Calculated properties

Crystal; System; Functional; Remark; Electron affinity [eV]
BaSn3O4; sheet; HSE06; doubtful; 3.5
MoO2; sheet, +1% biaxial strain in its plane; RPBE; -; 5.8
tungsten disulphide (WS2); sheet, +1% biaxial strain in its plane; HSE06@PBE; -; 3.8
SnGeS4; sheet, +2% uniaxial strain in its plane, at right angles to a shortest lattice vector, other dimensions held; HSEsol; -; 5.5
zinc(II) oxide (ZnO); sheet, +3% biaxial strain in its plane; HSE06@PBE; -; 3.5
gold monochloride (AuCl); sheet; HSE06; -; 3.1
GeBiInSe4; sheet; HSE06@PBE; -; 4.8
SnSb2Te4; sheet, +6% uniaxial strain in its plane, at right angles to a shortest lattice vector, other dimensions held; PBEsol; -; 4.8
In2Ga2Se3Te; sheet, +0.75% biaxial strain in its plane; PBEsol; doubtful; 4.2
molybdenum diselenide (MoSe2); sheet, +2% uniaxial strain in its plane, at right angles to a shortest lattice vector; HSE06; -; 3.8
GeS; sheet; PBE; -; 3.3
PbPS3; sheet; LDA; -; 4.2
WSSe; sheet; HSE06; doubtful; 3.8
gallium(II) telluride (GaTe); sheet; PBE; -; 3.6
InScTe3; sheet; PBEsol; doubtful; 4.8
Sn2SSe3; sheet; r2SCAN; doubtful; 5.2